With HSE06 hybrid DFT, we obtain for Ca2Ge3O8 (space group R-3m) a formation energy of -2.18 eV per atom.
With DFT (PBEsol), we obtain for In5Se2S4 (space group C2/m) a formation energy of -0.52 eV per atom.
Calculations on In3SiO6 (space group Cmc2_1) with r2SCAN meta-GGA yield a formation energy of -2.00 eV per atom.
Calculations on SOF2 (space group Pmn2_1) with r2SCAN+rVV10 yield a formation energy of -1.63 eV per atom.
When CuO (C2/c) is measured, the formation enthalpy is -157.3 kJ/mol, or -0.8152 eV/atom (monoclinic). With HSE06 hybrid DFT, we obtain for monoclinic CuO (space group C2/c) a formation energy of -0.71 eV per atom.
Calculations on SrAlSn (space group P-3m1) with r2SCAN meta-GGA yield a formation energy of -0.49 eV per atom.
Calculations on KNaScInO4 (space group P2_1/m) with r2SCAN meta-GGA yield a formation energy of -2.44 eV per atom.
With r2SCAN meta-GGA, we obtain for ZnGaAsS (space group Pmm2) a formation energy of -0.69 eV per atom.
Calculations on Ti5VBe2B10 (space group Amm2) with r2SCAN meta-GGA yield a formation energy of -0.93 eV per atom.
With r2SCAN meta-GGA, we obtain for Ni2PdSn4 (space group R-3m) a formation energy of -0.26 eV per atom.
Calculations on LiAuGa2Te4 (space group P-4m2) with r2SCAN+rVV10 yield a formation energy of -0.44 eV per atom.
Calculations on CaSn2O4 (space group Imma) with r2SCAN+rVV10 yield a formation energy of -2.13 eV per atom.
With r2SCAN meta-GGA, we obtain for Sr2La4Bi3O4Te (space group P4/mmm) a formation energy of -2.48 eV per atom.
In experiments on Cr2S3 (phase not stated), the formation enthalpy is -110 kcal/mol (298 K). Calculations on rhombohedral Cr2S3 (space group R-3) with r2SCAN meta-GGA yield a formation energy of -1.06 eV per atom.
With r2SCAN meta-GGA, we obtain for Y2O2Te (space group C2/c) a formation energy of -3.26 eV per atom.
With HSE06 hybrid DFT, we obtain for Ge3P4 (space group Pnma) a formation energy of -0.01 eV per atom.